Simulation summary

formula & case & method & remark & result \\
\hline
amorphous In-Ga-O with In:Ga = 3:1 & O atom (bonded to 4 In; 2.39 Å from the defect) at interstitial H (charge -1; as H on metal; nearest metals In at 2.0 Å, In at 2.1 Å, In at 2.1 Å, In at 2.4 Å and In at 4.0 Å) & LAK on r²SCAN geometries & such values missed their lab check; a learned potential made the glass; usually not the lowest form at this charge & nuclear quadrupole coupling constant C_Q of ¹⁷O -1.69 MHz \\
amorphous In-Ga-Zn oxide (In:Ga:Zn = 10:1:1) & O atom (bonded to 3 In; 3.73 Å from the defect) at interstitial H (charge -1; as a hydroxyl; nearest metals In at 2.3 Å, Zn at 2.4 Å, In at 2.5 Å, In at 2.7 Å and In at 2.9 Å) & DFT (r2SCAN) & such values missed their lab check; a learned potential made the glass; it may ionize in a larger cell; metals trap two of the electrons, and in HSE06 such forms are almost never as stable as charge +1; includes a lasting rearrangement of the glass & nuclear quadrupole coupling constant C_Q of ¹⁷O 5.23 MHz; η_Q 0.65 \\